Computed values

- decomposition of surface-bound CH<sub>2</sub>CHCHCH<sub>2</sub> to surface-bound CH<sub>2</sub>CHCCH<sub>2</sub> and hydrogen adatom on Ru(10-15): r2SCAN+rVV10//rev-vdW-DF2 (remark: not checked against measurements) ΔE<sub>rxn</sub> (species adsorbed separately) 0.21 eV
- decomposition of surface-bound CH<sub>3</sub>F to surface-bound CH<sub>3</sub> and fluorine adatom on Mo(110): rev-vdW-DF2 (remark: not checked against measurements) ΔE<sub>rxn</sub> (species adsorbed separately) -2.29 eV